Simulation summary

Q: What does r2SCAN+rVV10 give for lanthanum bismuth sulfide (LaBiS) in P4/nmm, No. 129?
A: The position of the reflectivity dip is 620 nm and the reflectivity at the dip wavelength is 42 %.

Task: estimate the DFT-r2SCAN result for Sc2Pt9Zn intermetallic in P4/mmm, No. 123.
Answer: position of the reflectivity dip 700 nm and reflectivity at the dip wavelength 51 %

Q: What does DFT-r2SCAN give for Sc2ZrRu2 intermetallic in Cmmm, No. 65?
A: The position of the reflectivity dip is 450 nm and the reflectivity at the dip wavelength is 44 %.

Task: estimate the DFT-r2SCAN result for Ca1 Cu1 Ge1 Si2 Sr1 in Fmmm, No. 69.
Answer: position of the reflectivity dip 400 nm and reflectivity at the dip wavelength 42 %